Calculated properties

Q: What does HSE06 give for the (110) surface of Fe5Pt2PdNi2 (Pmmm) (slab thickness = 4.3 Å)?
A: The calculated band gap is 0.00 eV.